Formula & Space group & System & Functional & Remark & Defect formation energy ΔHD,q (q = +1, EF = EV) [eV] \\
\hline
Bi(BF4)3 & P63/m & Si on B's site, in the growth that favours it most & r2SCAN with HSE06 band edges & further charges may be stable & -4.16 \\